When orthorhombic Be$_{3}$ZnO$_{4}$ (Amm2, no. 38) (ε_[010] = +0.75%, uniaxial) is calculated with DFT-PBE, the frequency of the lowest Γ-point optical mode (negative values denote imaginary frequencies) is 112.7 1/cm.
We ran PET-OMat-S (machine-learned potential) on rhombohedral W$_{3}$Ta$_{4}$ (R3m, no. 160) and found that its frequency of the lowest Γ-point optical mode (negative values denote imaginary frequencies) is 13.38 1/cm.
We ran PBE+D3(BJ) on trigonal In$_{2}$AlSb$_{3}$ (P3m1, no. 156) and found that its frequency of the lowest Γ-point optical mode (negative values denote imaginary frequencies) is 25.08 1/cm.
We ran DFT-PBE on wurtzite BAs and found that its frequency of the lowest Γ-point optical mode (negative values denote imaginary frequencies) is 132.9 1/cm and its ε$_{∞}$ (isotropic average) is 9.681.
When trigonal YGaAl$_{2}$N$_{4}$ (P3m1, no. 156) is calculated with DFT-PBEsol, the frequency of the lowest Γ-point optical mode (negative values denote imaginary frequencies) is 62.38 1/cm, the ε$_{∞}$ (isotropic average) is 6.081, the directionally averaged long-wavelength refractive index is 2.466 and the birefringence Δn (n$_{e}$ − n$_{o}$) is -0.110.
We ran MACE-MPA-0 (machine-learned potential) on rhombohedral Y$_{3}$In$_{2}$N$_{5}$ (R$\bar{3}$m, no. 166) and found that its frequency of the lowest Γ-point optical mode (negative values denote imaginary frequencies) is 61.55 1/cm.
When NiSi2 (Fm-3m) (+1.2% uniaxial strain along [001]) is calculated with DFT-PBE, the frequency of the lowest Γ-point optical mode (negative values denote imaginary frequencies) is 295.2 1/cm.
We ran DFT (LDA) on a two-dimensional (2D) nanosheet of GeSSe (uniaxially strained in-plane by +1.2%, normal to a shortest lattice vector) and found that its frequency of the lowest Γ-point optical mode (negative values denote imaginary frequencies) is 126.1 1/cm.